Computed values

With r2SCAN+rVV10, we obtain for monoclinic Sr₅SnTe₆ [C2/m] a maximum phonon frequency of 165 cm-1, a maximum ωLO(Γ) of 165 cm-1, a centroid of the phonon DOS of 94 cm-1, a Debye temperature ΘD based on the mean phonon frequency ⟨ω⟩ of 180 K, a maximum phonon gap of 0 cm-1 and a phonon zero-point energy EZP of 17.5 meV/atom.